crystal & case & functional & remark & isotropic ⁶⁹Ga hyperfine coupling [MHz] & principal ⁶⁹Ga hyperfine value (smallest in size) [MHz] & principal ⁶⁹Ga hyperfine value (middle in size) [MHz] & principal ⁶⁹Ga hyperfine value (largest in size) [MHz] \\
\hline
amorphous indium gallium oxide with an atomic In:Ga ratio of 1:5 & Ga atom (neighbours O at 1.84, 1.86 and 1.90 Å; nearest metal Ga at 2.91 Å; 1.82 Å from the defect) with the most spin in its sphere at an O vacancy (charge +1; the missing O was bonded to 3 Ga; nearest metals Ga at 1.8 Å, Ga at 1.8 Å, Ga at 2.0 Å, Ga at 3.3 Å and Ga at 3.5 Å) & r2SCAN meta-GGA & not checked against measurements; a learned potential made the glass; this method's Ga and In couplings were 30 to 70% too small in two measured radicals; the isotropic part lacks core polarization; this form is never the stable one in HSE06 & 2190 & 2116 & 2121 & 2332 \\
amorphous Ga-Zn oxide (Ga:Zn = 2:1) & Ga atom (neighbours O at 1.82, 1.88 and 1.94 Å; nearest metal Ga at 2.98 Å; 1.71 Å from the defect) with the most spin in its sphere at an O vacancy holding one H (charge 0; as H on metal; the missing O was bonded to 3 Ga; nearest metals Ga at 1.7 Å, Ga at 1.7 Å, Ga at 2.0 Å, Ga at 3.3 Å and Zn at 3.4 Å) & HSE06 on r2SCAN geometries & not checked against measurements; a learned potential made the glass; this method's Ga and In couplings were 30 to 70% too small in two measured radicals; the isotropic part lacks core polarization; this form is never the stable one in HSE06 & 3099 & 3022 & 3025 & 3250 \\
amorphous gallium zinc oxide with an atomic Ga:Zn ratio of 5:1 & Ga atom (neighbours O at 1.88, 1.89, 1.90 and 2.10 Å; nearest metal Ga at 2.74 Å; 1.93 Å from the defect) with the most spin in its sphere at an O vacancy (charge +1; the missing O was bonded to 3 Ga and 1 Zn; nearest metals Ga at 1.6 Å, Ga at 1.9 Å, Zn at 2.6 Å, Ga at 2.8 Å and Ga at 3.6 Å) & LAK on r2SCAN geometries & not checked against measurements; a learned potential made the glass; the isotropic part lacks core polarization; this form is never the stable one in HSE06 & 1005 & 947 & 948 & 1119 \\
amorphous InGaZnO_x (In/Ga/Zn molar ratio 3/1/2) & Ga atom (neighbours O at 1.80, 1.82, 1.85 and 1.89 Å; nearest metal Zn at 2.84 Å; 2.59 Å from the defect) at interstitial H (charge 0; as H on metal; nearest metals Zn at 1.9 Å, In at 2.0 Å, Ga at 2.6 Å, In at 2.9 Å and Zn at 3.0 Å) & r2SCAN meta-GGA & a learned potential made the glass; the structure isn't a minimum in HSE06; this method's Ga and In couplings were 30 to 70% too small in two measured radicals; the isotropic part lacks core polarization; this form is never the stable one in HSE06 & -27.2 & -25.7 & -27.3 & -28.5 \\
amorphous InGaZnO_x (In/Ga/Zn molar ratio 2/1/2) & Ga atom (neighbours O at 1.83, 1.88 and 1.89 Å; nearest metal Zn at 2.84 Å; 1.58 Å from the defect) with the most spin in its sphere at an O vacancy (charge +1; the missing O was bonded to 1 In and 2 Ga; nearest metals Ga at 1.6 Å, Ga at 2.0 Å, In at 2.5 Å, Zn at 3.4 Å and Zn at 3.5 Å) & r2SCAN meta-GGA & not checked against measurements; a learned potential made the glass; the structure isn't a minimum in HSE06; it may ionize in a larger cell; this method's Ga and In couplings were 30 to 70% too small in two measured radicals; the isotropic part lacks core polarization; this form is never the stable one in HSE06 & 2706 & 2627 & 2628 & 2863 \\
amorphous InGaZnO_x (In/Ga/Zn molar ratio 1/1/2) & Ga atom (neighbours O at 1.82, 1.82, 1.86 and 1.88 Å; nearest metal Ga at 2.99 Å; 4.59 Å from the defect) at an O vacancy (charge +1; the missing O was bonded to 1 In, 1 Ga and 1 Zn; nearest metals Ga at 1.6 Å, In at 2.0 Å, Zn at 2.4 Å, Zn at 3.2 Å and Zn at 3.3 Å) & LAK on r2SCAN geometries & not checked against measurements; a learned potential made the glass; the isotropic part lacks core polarization; this form is never the stable one in HSE06 & 22.3 & 20.8 & 21.6 & 24.6 \\
amorphous gallium zinc oxide with an atomic Ga:Zn ratio of 1:5 & Ga atom (neighbours O at 1.83, 1.85 and 1.87 Å; nearest metal Zn at 2.68 Å; 1.53 Å from the defect) with the most spin in its sphere at an O vacancy (charge +1; the missing O was bonded to 1 Ga and 3 Zn; nearest metals Ga at 1.5 Å, Zn at 1.9 Å, Zn at 2.2 Å, Zn at 2.3 Å and Zn at 3.4 Å) & r2SCAN meta-GGA & not checked against measurements; a learned potential made the glass; this method's Ga and In couplings were 30 to 70% too small in two measured radicals; the isotropic part lacks core polarization; this form is never the stable one in HSE06 & 1025 & 957 & 961 & 1158 \\
low-density amorphous InGaZnO4 (5.24 g/cm³) & Ga atom (neighbours O at 1.81, 1.84, 1.85 and 1.88 Å; nearest metal Ga at 3.04 Å; 4.34 Å from the defect) at an O vacancy (charge +1; the missing O was bonded to 2 Ga and 1 Zn; nearest metals Ga at 1.7 Å, Ga at 1.8 Å, Zn at 3.3 Å, Ga at 3.9 Å and In at 3.9 Å) & r2SCAN meta-GGA & not checked against measurements; a learned potential made the glass; this method's Ga and In couplings were 30 to 70% too small in two measured radicals; the isotropic part lacks core polarization; this form is never the stable one in HSE06 & 94.0 & 91.0 & 91.0 & 101 \\
amorphous InGaZnO_x (In/Ga/Zn molar ratio 1/2/1) & Ga atom (neighbours O at 1.93, 1.94, 1.99 and 2.09 Å; nearest metal Zn at 2.90 Å; 1.97 Å from the defect) with the most spin in its sphere at an O vacancy (charge +1; the missing O was bonded to 1 In, 1 Ga and 1 Zn; nearest metals Ga at 2.0 Å, Zn at 2.0 Å, In at 2.9 Å, Ga at 3.1 Å and Ga at 3.2 Å) & LAK on r2SCAN geometries & not checked against measurements; a learned potential made the glass; the isotropic part lacks core polarization; this form is never the stable one in HSE06 & 1809 & 1740 & 1741 & 1945 \\
amorphous Ga-Zn oxide (Ga:Zn = 1:2) & Ga atom (neighbours O at 1.84, 1.84, 1.84 and 1.90 Å; nearest metal Zn at 2.99 Å; 3.62 Å from the defect) at an O vacancy holding one H (charge 0; as H on metal; the missing O was bonded to 3 Ga; nearest metals Ga at 1.7 Å, Ga at 1.9 Å, Ga at 2.1 Å, Zn at 2.6 Å and Zn at 3.4 Å) & HSE06 on r2SCAN geometries & not checked against measurements; a learned potential made the glass; it may ionize in a larger cell; this method's Ga and In couplings were 30 to 70% too small in two measured radicals; the isotropic part lacks core polarization; this form is never the stable one in HSE06 & 68.3 & 65.6 & 65.8 & 73.5 \\
amorphous InGaZnO_x (In/Ga/Zn molar ratio 1/3/6) & Ga atom (neighbours O at 1.85, 1.86, 1.87 and 1.91 Å; nearest metal Zn at 2.83 Å; 4.55 Å from the defect) at an O vacancy (charge +1; the missing O was bonded to 1 In, 1 Ga and 2 Zn; nearest metals Zn at 1.8 Å, Zn at 1.9 Å, Ga at 2.3 Å, In at 2.5 Å and Zn at 2.8 Å) & LAK on r2SCAN geometries & not checked against measurements; a learned potential made the glass; the isotropic part lacks core polarization; this form is never the stable one in HSE06 & 44.8 & 42.8 & 43.2 & 48.4 \\
amorphous Ga2O3 & Ga atom (neighbours O at 1.81, 1.83, 1.86 and 1.91 Å; nearest metal Ga at 3.02 Å; 2.25 Å from the defect) at an O vacancy (charge +1; the missing O was bonded to 3 Ga; nearest metals Ga at 1.9 Å, Ga at 2.3 Å, Ga at 2.5 Å, Ga at 2.7 Å and Ga at 2.9 Å) & r2SCAN meta-GGA & not checked against measurements; a learned potential made the glass; the structure isn't a minimum in HSE06; this method's Ga and In couplings were 30 to 70% too small in two measured radicals; the isotropic part lacks core polarization; this form is never the stable one in HSE06 & 54.9 & 52.4 & 52.6 & 59.6 \\
amorphous InGaZnO_x (In/Ga/Zn molar ratio 1/3/2) & Ga atom (neighbours O at 1.77, 1.79 and 1.82 Å; nearest metal Ga at 3.04 Å; 2.17 Å from the defect) at an O vacancy (charge +1; the missing O was bonded to 2 Ga and 1 Zn; nearest metals Ga at 1.9 Å, Zn at 2.0 Å, Ga at 2.2 Å, Ga at 3.7 Å and Zn at 3.9 Å) & LAK on r2SCAN geometries & not checked against measurements; a learned potential made the glass; the isotropic part lacks core polarization; this form is never the stable one in HSE06 & 77.0 & 63.0 & 65.0 & 105 \\
amorphous InGaZnO_x (In/Ga/Zn molar ratio 1/4/1) & Ga atom (neighbours O at 1.83, 1.85, 1.86 and 1.86 Å; nearest metal Zn at 2.77 Å; 2.6 Å from the defect) at interstitial H (charge 0; as H on metal; nearest metals Zn at 1.7 Å, Ga at 2.1 Å, Ga at 2.6 Å, Ga at 2.7 Å and Ga at 3.1 Å) & HSE06 on r2SCAN geometries & a learned potential made the glass; this method's Ga and In couplings were 30 to 70% too small in two measured radicals; the isotropic part lacks core polarization; this form is never the stable one in HSE06 & -22.0 & -21.2 & -22.0 & -22.9 \\
amorphous InGaZnO_x (In/Ga/Zn molar ratio 2/2/1) & Ga atom (neighbours O at 1.80, 1.91, 2.02, 2.03 and 2.04 Å; nearest metal Ga at 2.82 Å; 3.0 Å from the defect) at interstitial H (charge 0; as H on metal; nearest metals Zn at 2.0 Å, Zn at 2.1 Å, Ga at 2.8 Å, Zn at 2.9 Å and Ga at 3.0 Å) & LAK on r2SCAN geometries & a learned potential made the glass; the isotropic part lacks core polarization; this form is never the stable one in HSE06 & -32.5 & -30.9 & -33.0 & -33.5 \\
amorphous Ga-Zn oxide (Ga:Zn = 1:1) & Ga atom (neighbours O at 1.81, 1.85, 1.93 and 1.97 Å; nearest metal Ga at 3.07 Å; 2.13 Å from the defect) at an O vacancy (charge +1; the missing O was bonded to 1 Ga and 3 Zn; nearest metals Zn at 1.9 Å, Zn at 2.0 Å, Zn at 2.1 Å, Ga at 2.1 Å and Ga at 3.2 Å) & LAK on r2SCAN geometries & not checked against measurements; a learned potential made the glass; the isotropic part lacks core polarization; this form is never the stable one in HSE06 & 26.8 & 23.5 & 23.7 & 33.3 \\
amorphous InGaZnO_x (In/Ga/Zn molar ratio 2/3/1) & Ga atom (neighbours O at 1.83, 1.83 and 1.94 Å; nearest metal Ga at 2.75 Å; 1.85 Å from the defect) with the most spin in its sphere at an O vacancy (charge +1; the missing O was bonded to 2 Ga and 1 Zn; nearest metals Ga at 1.8 Å, Ga at 1.8 Å, Zn at 2.7 Å, Ga at 3.5 Å and Zn at 3.5 Å) & r2SCAN meta-GGA & not checked against measurements; a learned potential made the glass; this method's Ga and In couplings were 30 to 70% too small in two measured radicals; the isotropic part lacks core polarization; this form is never the stable one in HSE06 & 820 & 755 & 763 & 942 \\
amorphous InGaZnO_x (In/Ga/Zn molar ratio 3/2/1) & Ga atom (neighbours O at 1.80, 1.85 and 1.88 Å; nearest metal Ga at 2.73 Å; 1.9 Å from the defect) at an O vacancy (charge +1; the missing O was bonded to 2 In and 2 Ga; nearest metals Ga at 1.8 Å, Ga at 1.9 Å, In at 2.2 Å, In at 2.4 Å and Ga at 3.5 Å) & LAK on r2SCAN geometries & not checked against measurements; a learned potential made the glass; the isotropic part lacks core polarization; this form is never the stable one in HSE06 & 454 & 398 & 407 & 556 \\